{"compound": "NbVGe₄", "space_group": "C2/m, #12", "method": "r2SCAN", "resistivity times mean free path along worst axis [×10⁻¹⁶ Ω m²]": 18.8}
{"compound": "Hf₃Co₇Ni₂", "space_group": "R-3m, #166", "method": "r2SCAN", "resistivity times mean free path along worst axis [×10⁻¹⁶ Ω m²]": 23.9, "spin polarisation of current [%]": 32}
{"compound": "Pt₂AgZn₃", "space_group": "P4/mmm, #123", "method": "r2SCAN", "resistivity times mean free path along worst axis [×10⁻¹⁶ Ω m²]": 13.7}
{"compound": "LaAu₁₁Al", "space_group": "C2/m, #12", "method": "r2SCAN", "resistivity times mean free path along worst axis [×10⁻¹⁶ Ω m²]": 24.5}
{"compound": "Hf₂TaAl", "space_group": "P4/mmm, #123", "method": "r2SCAN", "resistivity times mean free path along worst axis [×10⁻¹⁶ Ω m²]": 15.3}
{"compound": "CaScTaIr₂", "space_group": "I-4m2, #119", "method": "r2SCAN", "resistivity times mean free path along worst axis [×10⁻¹⁶ Ω m²]": 24.8}
{"compound": "ScAu2Zn2Ga2", "space_group": "R-3m", "method": "r2SCAN", "resistivity times mean free path along worst axis [×10⁻¹⁶ Ω m²]": 16.6}
{"compound": "Ta₄MnNi", "space_group": "I422, #97", "method": "r2SCAN", "resistivity times mean free path along worst axis [×10⁻¹⁶ Ω m²]": 19.3, "spin polarisation of current [%]": 36}